Computed values

Formula & Symmetry & Case & Theory & Remark & Result \\
\hline
MgLaAu4Zn2 & R-3m & - & WC & - & N(E) within ~0.4 eV of E_F 0.419 states/eV per atom \\
rhombohedral ZrNb3O6 & R-3 & Hf_Nb defect, sublattice concentration 1/12 & PBEsol & doubtful & calculated largest energy gap near the Fermi level 0.467 eV \\
monoclinic Rh15Ir2Pt19 & Cm & closely spaced dopants & PBEsol & - & N(E) within ~0.4 eV of E_F 1.508 states/eV per atom; pair binding energy (negative = bound) -0.080 eV \\
ZrTi2N3 & C2/m & - & MACE-MPA-0 (machine-learned potential) & - & bulk modulus B 237 GPa \\
ZrTi3Fe4 & P4/mmm & neutral H interstitial, 32-atom cell & PBEsol & - & N(E) within ~0.4 eV of E_F 0.608 states/eV per atom; near-E_F spin polarization 4.55 %; total spin magnetic moment of the cell 0.624 Bohr magnetons; max. atomic spin moment m_s 0.244 Bohr magnetons \\
monoclinic K2CdGeSe3S & Cm & - & HSE06 & - & hole effective mass m_h* harmonically averaged over directions 0.896 mₑ; formation energy referenced to the I-42m phases of K2CdGeSe4 and K2CdGeS4 2.726 meV per atom \\
tetragonal Au5SiSb & P4/mmm & neutral N_i defect, calculated in a cell of 28 atoms & LDA & - & N(E) within ~0.4 eV of E_F 0.293 states/eV per atom \\
monoclinic InGaAlN2P & C2 & - & HSE06 & doubtful: it includes the strain energy of another functional's geometry & formation energy -0.37 eV per atom \\